Calculated properties

boron diffusion along the (20-21)[1-210] symmetric tilt grain boundary in hexagonal close-packed ruthenium was studied in GGA-PBEsol (remark: the same calculation in r2SCAN missed its lab check), where its segregation energy relative to the most stable site in bulk Ru (negative = favourable) equals -1.64 eV. Cu diffusion along the coincidence interface of Ru(0001) with N-terminated WC-type TaN(0001) (matched at 16:13 surface cells, rotated by 13.9°, TaN strained by 2.2% and 2.2%) was studied in GGA-PBEsol (remark: the same calculation in r2SCAN missed its lab check; an idealized interface; not relaxed in its magnetic state), where its segregation energy relative to the most stable site in bulk Ru (negative = favourable) equals -0.86 eV. Ge diffusion along the Ru(0001)/Ti-terminated TiN(111) coincidence interface (matched at 16:13 surface cells, rotated by 13.9°, TiN strained by 0.3% and 0.3%) was studied in RPBE (remark: the same calculation in r2SCAN missed its lab check; an idealized interface), where its segregation energy relative to the most stable site in bulk Ru (negative = favourable) equals -0.63 eV. Within RPBE, P diffusion along the coincidence interface of Ru(0001) with Si-terminated 3C-SiC(111) (matched at 4:3 surface cells, rotated by 30°, SiC strained by 1.4% and 1.4%) (remark: the same calculation in r2SCAN missed its lab check; an idealized interface) is found to have a segregation energy relative to the most stable site in bulk Ru (negative = favourable) of -0.94 eV.